[transition-state theory on HSE06-D3(BJ)//r²SCAN+rVV10 with a ωB97M-V cluster correction] a-SiO2 at a surface coverage of 4.1 OH/nm², reaction O-H* + O-Sn(OMe)3* → (O)2Sn(OMe)2* + MeOH (later ligand exchange; following O-H* + Sn(OMe)4 → O-Sn(OMe)3* + MeOH; the grafted Sn is bonded to one O and one OH of the surface), 1.45 nm² supercell (remark: r2SCAN+rVV10 missed its lab check on barriers; one patch of a glass that a learned potential made; the products lie above the transition state): log10 of the rate constant of crossing the barrier in s⁻¹ (100 °C) = 4.8, log10 of the rate constant of crossing the barrier in s⁻¹ (200 °C) = 6.5, log10 of the rate constant of crossing the barrier in s⁻¹ (300 °C) = 7.6, log10 of the rate constant of crossing the barrier in s⁻¹ (400 °C) = 8.3
[transition-state theory on r²SCAN+rVV10] β-Si3N4(0001) surface with 6.0 NH2/nm² and 6.0 NH/nm², reaction N-H* + GeF4 → N-GeF3* + HF (first ligand exchange), 1.50 nm² supercell (remark: this method missed its lab check on barriers; the products lie above the transition state): log10 of the rate constant of crossing the barrier in s⁻¹ (from the adsorbed state, 100 °C) = 1.1, log10 of the rate constant of crossing the barrier in s⁻¹ (from the adsorbed state, 200 °C) = 3.6, log10 of the rate constant of crossing the barrier in s⁻¹ (from the adsorbed state, 300 °C) = 5.3, log10 of the rate constant of crossing the barrier in s⁻¹ (from the adsorbed state, 400 °C) = 6.5
[transition-state theory on rev-vdW-DF2//r²SCAN+rVV10] clean InP(110) slab, reaction Zn(C2H5)2(g) → ZnC2H5* + C2H5* (dissociative adsorption; ZnC2H5 goes to the P atom and C2H5 to the In atom) at two bonded surface atoms (bare In and bare P), 1.47 nm² supercell (remark: r2SCAN+rVV10 missed its lab check on barriers; a lower path may exist): log10 of the rate constant of crossing the barrier in s⁻¹ (from the adsorbed state, 400 °C) = 10.5, log10 of the rate constant of crossing the barrier in s⁻¹ (from the adsorbed state, 550 °C) = 10.9, log10 of the rate constant of crossing the barrier in s⁻¹ (from the adsorbed state, 700 °C) = 11.2